First-principles data

DFT (r2SCAN) gives PtMgCa (Pnma) a current spin polarization (I_maj − I_min)/(I_maj + I_min) of 0.0 % and an ωp,max/ωp,min of 1.09.

DFT (r2SCAN) predicts that Sn2AlCuP4 (I-4) has a total magnetic moment per atom of 0.00 μ_B/atom.

DFT (r2SCAN) predicts that GaPtBa (P2_13) has a formation enthalpy of -0.92 eV per atom.

DFT (PBEsol) predicts that cubic Laves phase W2Zr has a logarithmically averaged phonon energy ħω_log of 17.5 meV and a λep⟨(ħω)²⟩ of 79 meV².